N12-SX gives ordered Cs0.5Rb0.5AlS2 (space group C2, monoclinic) (-1% uniaxial strain along [010]) a computed minimum direct band gap of 4.570 eV. hybrid DFT (HSE06) gives TiGe (space group P-6m2) (on the lattice of SnGe) a magnetic moment of 0.25 μ_B/atom. hybrid DFT (HSE06) gives ZnHgS2 (space group I-42d) a density of 6.034 g/cc, an average nearest-neighbor distance of 2.406 Å, a lattice parameter a of 5.688 Å, a c lattice constant of 11.23 Å and an average distance d_avg from Zn to the 4 nearest atoms of 2.356 Å. M05 gives CaAl2O4 (calcium aluminum oxide) (space group P21/m, monoclinic) a computed band gap of 7.98 eV.